Ga2Al2SnO8 (gallium aluminum tin oxide) (C2/m), neutral aluminum vacancy, supercell size: 39 atoms, reference: pure elements | BLYP+D3(BJ) (remark: doubtful: it includes the strain energy of another functional's geometry) | energy of formation: 13.02 eV
InAl2P3 (indium aluminum phosphide) (I-4m2), neutral native aluminum interstitial, supercell size: 30 atoms, reference: pure elements | DFT (PBE) (remark: doubtful: it includes the strain energy of another functional's geometry) | energy of formation: 4.03 eV
Ge3Si2C3 (P3m1), neutral carbon vacancy (site 1 of 3), supercell size: 32 atoms, reference: pure elements | MACE-MPA-0 (machine-learned potential) | energy of formation: 0.66 eV
InGa3N4 (indium gallium nitride) (P63mc), neutral native gallium interstitial, supercell size: 48 atoms, reference: pure elements | r2SCAN+rVV10 (remark: doubtful: it includes the strain energy of another functional's geometry) | energy of formation: 6.76 eV
NiO (nickel oxide) (R-3m), neutral lithium interstitial, 28-atom host supercell, O-rich regime | DFT (PBEsol) | energy of formation: 1.62 eV
Cs2SbCl6 (I41/amd), neutral Cs vacancy, 36-atom cell, from the pure elements | PET-OMat-S (machine-learned potential) | energy of formation: 3.80 eV
Zn3SSeTe (P3m1), neutral zinc-on-tellurium antisite, supercell size: 24 atoms, reference: pure elements | PBE+D3 (remark: doubtful: it includes the strain energy of another functional's geometry) | energy of formation: 2.91 eV
HfZr2TiN4 (hafnium zirconium titanium nitride) (Pmm2), neutral zirconium vacancy (site 1 of 2), supercell size: 32 atoms, reference: pure elements | PET-MAD-S 1.6 (machine-learned potential) | energy of formation: 4.81 eV